First-principles data

NbMoS₂Se₂ (space group P3m1), V_Se⁰ (site 2 of 4), supercell size: 36 atoms by r2SCAN+D3(BJ) → DOS within ~0.4 eV of EF 0.448 states/eV per atom
AgCuAu2Sn2 (space group Immm), (100) surface, 8.0 Å film by DFT-PBE → average nearest-neighbour interatomic distance 2.713 Å, z_max − z_min of the slab's atomic positions 6.048 Å, minimum distance between any two atoms 2.653 Å
TaSiC₂ (space group P6₃mc) by r2SCAN+rVV10 → DOS within ~0.4 eV of EF 0.320 states/eV per atom
zinc-blende GaAs (space group F4̄3m), (110) surface plane, thickness t = 14.3 Å by DFT-r2SCAN → average nearest-neighbour interatomic distance 2.440 Å, z_max − z_min of the slab's atomic positions 12.49 Å, minimum distance between any two atoms 2.420 Å
ZrTi₃Si₈ (space group Cm) by PW91 → DOS within ~0.4 eV of EF 0.278 states/eV per atom
Ga₃Te₂Se (space group Cm) by PET-OMat-S+D3(BJ) (machine-learned potential) → volume 28.2 Å^3/atom
La2FeO2S2 (space group C2/m), (010) surface, 5.8 Å film by DFT-PBE → magnetic moment per atom 0.54 Bohr magnetons per atom
CoNi (space group R-3m) by DFT-PBEsol → volume 10.5 Å^3/atom
B2 TiZn (space group Pm-3m), (110) surface, 6.6 Å film by DFT-PBEsol → electron work function 4.42 eV
MgCuO2 (space group I41/amd), (001) surface, 9.1 Å film by DFT-PBE → surface energy per unit area 0.59 J/m2
TaNbC₂ (space group P6̄m2), Sb_Nb, substitution level 1/9 by r2SCAN+SOC (remark: doubtful: it includes the strain energy of another functional's geometry) → substitution energy E_sub 3.59 eV
pyrochlore La₂Ti₂O₇, Sn_Ti, substitution level 1/8 by DFT-r2SCAN → substitution energy E_sub 4.30 eV